Task: estimate the r²SCAN result for an interstitial metal atom, Zn, in a-SiN:H with hydrogen concentration of 20 at.% (charge 0, mean over cells' lowest sites) (remark: this method missed its lab check; the glass is a bond-switching model; the guest binds to a flaw of the glass in some cells).
Answer: separation of the zinc atom from its closest neighbor 1.54 Å

Task: estimate the r²SCAN result for interstitial Zn at the core of the 90° Shockley partial dislocation with Ga core atoms in GaAs (gallium(III) arsenide) in F-43m (Burgers vector 1/6⟨112⟩, line along ⟨110⟩, glide plane (111), core structure: glide set, with the double-period reconstruction, one defect per 16.0 Å of line).
Answer: shortest interatomic distance to Zn at the core in charge state +2 2.4 Å, Löwdin atomic charge of Zn at the dislocation core (defect charge state +2) 1.28 e, separation between the most favourable binding site and the centre of the dislocation core in charge state +2 1.3 Å and excess Voronoi volume, in the undecorated dislocation core, of the lowest-energy site for defect charge +2 0.2 %

Task: estimate the r²SCAN result for an extra Zn atom in borosilicate glass with four B to 15 Si (charge +2, mean over cells' lowest sites) (remark: this method missed its lab check; the glass is a bond-switching model).
Answer: separation of the zinc atom from its closest neighbor 1.99 Å

Task: estimate the r²SCAN result for a single interstitial Zn atom in a-Si4O5N2 (charge +2, mean over cells' lowest sites) (remark: this method missed its lab check; a learned potential made the glass).
Answer: separation of the zinc atom from its closest neighbor 1.85 Å